We ran r2SCAN+rVV10 on a chlorine substitutional on sulfur (2-fold site) in monoclinic GePdS₂Se [C2/m, monoclinic] (site fraction 1/12) and found that its unit-cell parameter a is 14.27 angstrom, its unit cell dimension b is 3.526 angstrom, its unit-cell edge length c is 9.379 angstrom, its mean distance between the dopant and its 2 nearest neighbours is 2.404 angstrom and its volume change per atom is 0.406 %. When the (112̄0) surface of hexagonal BPTa₂ [P6₃/mmc, hexagonal] (8.3 Å thick layer) is calculated with vdW-DF2 (remark: doubtful: it includes the strain energy of another functional's geometry), the surface formation energy is 2.7 J m⁻². When a neutral palladium-site vacancy in orthorhombic La₂PdSi₃ [Fmmm, orthorhombic] (supercell size: 24 atoms, reference: pure elements) is calculated with TM (remark: doubtful: it includes the strain energy of another functional's geometry), the formation energy E_f is 2.2 eV. When tetragonal LaMgRhSi₂ [I4̄m2, tetragonal] is calculated with PET-OMat-S (machine-learned potential), the modulus of rigidity (Hill average) is 55.54 GPa, the VRH Young's modulus is 141.1 GPa, the elastic stiffness constant C11 is 145.4 GPa, the elastic stiffness constant C12 is 84.31 GPa, the elastic stiffness constant C13 is 71.25 GPa and the elastic stiffness constant C33 is 177.6 GPa. We ran HSE on the (0 1 0) surface of double perovskite calcium magnesium tungstate (11.1 Å thick layer) and found that its calculated band gap is 3.8 eV. When a copper substitutional on cobalt in tetragonal CoRhTa₄ [P4/mcc, tetragonal] (site fraction 1/4) is calculated with r²SCAN, the unit-cell parameter a is 6.211 angstrom, the unit-cell edge length c is 5.043 angstrom, the mean distance between the dopant and its 10 nearest neighbours is 2.606 angstrom and the volume change per atom is 0.487 %. We ran HSE on a neutral antimony-site vacancy (next to 3 Al and 1 Ga) in monoclinic Al₂As₅Ga₅Sb₂ [Cm, monoclinic] (supercell size: 42 atoms, reference: pure elements) (remark: doubtful: it includes the strain energy of another functional's geometry) and found that its formation energy E_f is 3.1 eV. When a neutral selenium antisite on the tungsten site (site 1 of 3) in orthorhombic ReS₄Se₄W₃ [Pmm2, orthorhombic] (supercell size: 24 atoms, reference: pure elements) is calculated with HSE (remark: doubtful: it includes the strain energy of another functional's geometry), the formation energy E_f is 6.0 eV.